{"formula": "gaseous SiCl3(NiPr2)", "case": "name: trichloro(diisopropylamino)silane", "xc": "binary-encounter-Bethe (BEB) theory on G0W0 levels//ωB97X-D3(BJ)", "remark": "not checked against measurements", "total electron-impact ionization cross section at 10 eV [Å²]": 0.126, "total electron-impact ionization cross section at 12 eV [Å²]": 0.528, "total electron-impact ionization cross section at 15 eV [Å²]": 3.70, "total electron-impact ionization cross section at 20 eV [Å²]": 11.3, "total electron-impact ionization cross section at 30 eV [Å²]": 22.0, "total electron-impact ionization cross section at 50 eV [Å²]": 30.7}
{"formula": "bare monoclinic ZrO2(-111)", "case": "etch step *OH + *OH → *O + H2O(g) (H2O forming from OH and a neighbouring OH; once the site has reacted with 2 HF), 1.33 nm² cell", "xc": "ωB97M-V//r2SCAN+rVV10", "remark": "not checked against measurements; other bonds change too; the initial surface may have a lower form", "reaction energy (to the separated products, at the best site found) [eV]": 1.38}
{"formula": "CaO (100) surface, no adsorbates", "case": "reaction Ca* + Htfac(g) → Ca(tfac)* + H* (on O) (tfac = trifluoroacetylacetonate) at a top Ca atom (originally bonded to 5 O), 1.37 nm² cell", "xc": "rev-vdW-DF2//r2SCAN+rVV10", "remark": "not checked against measurements", "reaction energy of the ligand's uptake [eV]": -2.25}
{"formula": "hydroxylated α-Al2O3(0001), with 15.3 bridging OH per nm²", "case": "O atom (bonded to W; accepting an H bond from O) of intact adsorbed WOCl4, coverage 0.73 per nm²", "xc": "PBEsol ΔSCF on r2SCAN+rVV10 geometries", "remark": "not checked against measurements; a bond of the surface opens; less sure, as electrons probably drifted into a level that the hole pulls down", "core-level O 1s binding-energy shift (relative to O bonded to W in gaseous WOCl4) [eV]": -3.22}
{"formula": "homogeneous gas reaction in which Rh(CH2CHCH2)(CO)2 oxidatively adds CH4 to afford RhH(CH2CHCH2)(CH3)(CO)2", "xc": "transition-state theory with Eckart tunneling on ωB97M-V//ωB97X-D3(BJ)", "remark": "this method missed its lab check on rates; may be far slower at low pressure", "log10 of the rate constant in cm³ molecule⁻¹ s⁻¹ (100 °C, high-pressure limit)": -35.0, "log10 of the rate constant in cm³ molecule⁻¹ s⁻¹ (200 °C, high-pressure limit)": -30.3, "log10 of the rate constant in cm³ molecule⁻¹ s⁻¹ (300 °C, high-pressure limit)": -27.2, "log10 of the rate constant in cm³ molecule⁻¹ s⁻¹ (400 °C, high-pressure limit)": -25.0}
{"formula": "dissociation of adsorbed H2O into OH* and H* on the Ru/Si-terminated (110) surface of CsCl-type RuSi at an O precoverage of 13.4 nm⁻²", "case": "0.97 nm² cell", "xc": "harmonic transition-state theory on RPBE//rev-vdW-DF2", "remark": "the layer has a lower arrangement that the search missed; the surface itself rearranges; the layer rearranges into a higher form than its reference, and a lower one may exist; may include a further rebuilding of the surface; any barrier to entering the layer is left out", "log10 of the reaction probability per collision from the gas (300 °C, if the layer doesn't block it)": -9.8}
{"formula": "ScAl", "sg": "Pm-3m, #221", "case": "isolated 0.49 nm thick (111) slab, 5 atomic layers, both faces Al-terminated", "xc": "r²SCAN", "remark": "not checked against measurements; partly reconstructed from the ideal cut; magnetic here, unlike the bulk, perhaps spuriously", "excess energy over the bulk crystal (0 K, surplus atoms referred to Al metal) [eV/atom]": 0.802, "excess energy per nominal surface area (0 K, surplus atoms referred to Al metal) [J/m²]": 1.63}
{"formula": "initially bare Ru(10-10), after adsorbing 13.1 N per nm²", "case": "removal of one surface atom as Ru(g), 0.92 nm² cell", "xc": "RPBE//r2SCAN+rVV10", "remark": "not checked against measurements; a rebuilt layer, which a real surface needn't reach; an upper bound; r2SCAN+rVV10's magnetism here may be an artefact", "removal energy (at the easiest site found, with any ligands taken from the surface) [eV]": 6.18}
{"formula": "cleavage of the Si–Br bond in the Si(SiH3)3–Br cluster model of halogen-etched silicon by OH⁻ in aqueous solution", "case": "6 further explicit waters, etchant at 1 mol/L, direct path with no adduct", "xc": "PBE0-D3(BJ)/SMD//B3LYP-D4", "remark": "this method missed its lab check; no saddle was found, so a constrained structure stands in for it", "Gibbs energy of the transition state relative to the separated reactants (Si-O forms, Si-Br breaks and 2 H transfers, 25 °C) [kJ/mol]": 33.6}
{"formula": "amorphous mixed oxide of indium, gallium and zinc in the atomic proportions 3:2:1", "case": "O atom (bonded to 1 Ga and 2 Zn at 1.80 to 1.92 Å), defect-free, quenched sample 5", "xc": "r²SCAN", "remark": "such values missed their lab check; a learned potential made the glass", "quadrupole coupling C_Q of ¹⁷O [MHz]": 5.41, "field-gradient asymmetry η": 0.62}
{"formula": "Zn diffusion along the coincidence interface of Rh(111) with O-terminated α-quartz SiO2(0001)", "case": "matched at 13:4 surface cells, rotated by 13.9°, SiO2 strained by -1.5% and -1.5%", "xc": "r²SCAN", "remark": "this method missed its lab check; an idealized interface", "activation energy including any defect formation (along [-101]) [eV]": 1.50, "activation energy including any defect formation (along [1-21]) [eV]": 1.50, "activation energy in the easiest direction minus the bulk's [eV]": -1.98, "activation energy in the easiest direction minus the bulk's, plus the segregation energy [eV]": -2.81}
{"formula": "Ga-Zn-O in the amorphous phase (Ga:Zn at. ratio 5:1)", "case": "O atom (bonded to 3 Ga; 3.23 Å from the defect) at an O vacancy (charge +2; the missing O was bonded to 2 Ga and 1 Zn; nearest metals Ga at 1.8 Å, Zn at 2.4 Å, Ga at 2.5 Å, Ga at 3.2 Å and Ga at 3.5 Å)", "xc": "r²SCAN", "remark": "not checked against measurements; a learned potential made the glass; without the cell's charged background, about 0.2 eV higher per unit of positive charge; with the core hole its sign may differ", "initial-state O 1s binding-energy shift (relative to its element's mean in the defect-free film) [eV]": -0.14, "initial-state O 1s binding-energy shift (relative to the same atom without the defect) [eV]": 0.20}
{"formula": "Janus 2H MoSSe monolayer (no substrate) with substitutional Cr_Mo", "xc": "HSE06", "remark": "may be a broken-symmetry spin state; such sites, shapes and spins missed their lab check", "net spin moment (charge +1) [μB]": 1, "net spin moment (charge 0) [μB]": 0.0, "net spin moment (charge -1) [μB]": 1}
{"formula": "reaction in water in which H2O2, acting with HF, oxidizes the Si–Ge bond of Si(GeH3)2(OH)-GeH3 (a molecular model of SiGe)", "case": "3 further explicit waters, etchant at 1 mol/L, its parts already together, multistep oxidation", "xc": "PBE0-D3(BJ)/SMD//B3LYP-D4", "remark": "this method missed its lab check; the change with temperature is unreliable; a structure keeps a stray imaginary mode; ωB97M-V's barriers for Ge and SiGe are far above those from measured etch rates", "log10 of the Eyring rate per bond in s⁻¹ (80 °C, 1 mol/L of preassociated etchant)": -0.7}
{"formula": "HfO2/SiO2 on strained Si0.75Ge0.25(001) lattice-matched in plane to Si", "case": "O atom (bonded to 2 Si at 1.61 to 1.63 Å with an angle of 148°; 2.1 Å from the defect's centre; at the Si0.75Ge0.25/SiO2 interface at the channel's lower face) at a Si dangling bond (backed by two Ge and one O) with added Cl (charge 0; 0.5 Å into the amorphous SiO2 from the Si0.75Ge0.25/SiO2 interface at the channel's lower face) in a stack", "xc": "HSE06", "remark": "one small model of the interface; the alloy is an ordered stand-in", "intrinsic-atomic-orbital (IAO) charge of O (ground state) [e]": -0.90}
{"formula": "H interstitial near the SiO2/4H-SiC(11-20) interface", "case": "0.1 Å into the amorphous SiO2 from interface 1, bonded to 1 C at charge +1, bonded to 2 Si at charge -1", "xc": "HISS", "remark": "one site in one model; the same calculation in HSE06 missed its lab check", "transition level above valence band of 4H-SiC (+1/0) [eV]": 2.22}
{"formula": "bilayer of WSiGeN4 (N-Ge-N-W-N-Si-N from the bottom) on WSiGeN4 (N-Si-N-W-N-Ge-N from the bottom) in AbBcBbA BaAcAaB stacking", "case": "sites lettered from the bottom, anions in capitals", "xc": "r2SCAN+rVV10", "remark": "not checked against measurements", "valence band maximum relative to the vacuum above (at Γ) [eV]": -4.922, "share of the valence band maximum on layer 1 from the bottom [%]": 50, "share of the valence band maximum on layer 2 from the bottom [%]": 50, "conduction band minimum relative to the vacuum above (at K) [eV]": -3.246, "share of the conduction band minimum on layer 1 from the bottom [%]": 50, "share of the conduction band minimum on layer 2 from the bottom [%]": 50}
{"formula": "AlH(CH3)Cl(ads) → AlH(CH3)(ads) + Cl(ads) on Al/Cu-terminated θ-CuAl2(101)", "xc": "r2SCAN+rVV10//rev-vdW-DF2", "remark": "the same calculation in rev-vdW-DF2 missed its lab check", "activation barrier from the adsorbed reactant [eV]": 0.04, "energy of the transition state relative to the gas-phase reactant [eV]": -1.61}
{"formula": "amorphous mixed oxide of indium, gallium and zinc in the atomic proportions 2:3:1", "case": "Zn atom (bonded to 3 O and 1 H; to 4 O without the defect; 1.72 Å from the defect) at an O vacancy with one H 2.0 Å away (charge -1; as H on metal; the missing O was bonded to 1 In and 2 Ga; the metals nearest to the vacant site are In at 1.5 Å, Ga at 2.0 Å, Ga at 2.6 Å, Zn at 3.3 Å and Ga at 3.4 Å)", "xc": "HSE06 on r2SCAN geometries", "remark": "such values missed their lab check; a learned potential made the glass; it may ionize in a larger cell; metals trap two of the electrons, and in HSE06 such forms are almost never as stable as charge +1", "quadrupole coupling C_Q of ⁶⁷Zn [MHz]": 19.4}
{"formula": "NiCl adsorbate on the silicon-terminated (111) face of NiSi2 already covered by 15.6 additional silicon atoms per square nanometer", "case": "1.15 nm² cell", "xc": "RPBE//rev-vdW-DF2", "remark": "the same calculation in rev-vdW-DF2 missed its lab check on clean surfaces; an adsorbed state may be short-lived", "formation energy (against Ni(s), HCl(g) and H2(g)) [eV]": -0.78, "change in adsorption energy from the clean surface (positive if weaker) [eV]": 0.37}
{"formula": "polar Pca2_1 Hf0.5Zr0.5O2(001) slab between two RuAl(110) electrodes held at the same potential", "case": "8 cation planes thick, ordered alloy, CsCl-type RuAl strained to fit the film, abrupt single-domain model, polarization counted from cubic fluorite, with 1/2 O removed and 1/2 F added for each outermost cation at its top interface, polarized toward the top interface, planes counted from the interface that the polarization points away from", "xc": "r2SCAN+rVV10", "remark": "not checked against measurements", "mean cation Bader charge in cation plane 1 [e]": 2.50, "mean cation Bader charge in cation plane 2 [e]": 2.67, "mean cation Bader charge in cation plane 3 [e]": 2.67, "mean cation Bader charge in cation plane 4 [e]": 2.67, "mean cation Bader charge in cation plane 5 [e]": 2.67, "mean cation Bader charge in cation plane 6 [e]": 2.67}
{"formula": "GaF3(01-12) at its fivefold site", "case": "reaction Ga* + 3 F* + 2 C2H6(g) → Ga vacancy + GaF(C2H5)2(g) + 2 HF(g) at a top Ga atom (originally bonded to 5 F), 2.01 nm² cell", "xc": "r2SCAN+rVV10", "remark": "this method missed its lab check on which materials etch", "overall reaction energy per atom removed [eV]": 6.51}
{"formula": "clean (110) facet of NiAl", "case": "ordered monolayer of the carboxylic acid C7H5F9O2 (R-COOH → RCOO* + ½ H2, R = 1H,1H,2H,2H-perfluorohexyl), 3.46 molecules per nm², 2 per cell", "xc": "rev-vdW-DF2", "remark": "this kind of calculation missed its lab check; such tilts were far too large", "mean tilt of the tails from the surface normal [degrees]": 40}
{"formula": "a-InGaZnO4 obtained at a quenching rate of 270 K ps⁻¹", "case": "O atom (bonded to 2 In and 1 Ga; 2.90 Å from the defect) at an O vacancy with one H 2.7 Å away (charge -1; as H on metal; the missing O was bonded to 1 In, 1 Ga and 1 Zn; the metals nearest to the vacant site are In at 1.3 Å, Ga at 1.6 Å, Zn at 2.7 Å, In at 3.1 Å and Ga at 3.4 Å)", "xc": "r²SCAN", "remark": "such values missed their lab check; a learned potential made the glass; metals trap two of the electrons, and in HSE06 such forms are almost never as stable as charge +1", "quadrupole coupling C_Q of ¹⁷O [MHz]": 4.28, "field-gradient asymmetry η": 0.27}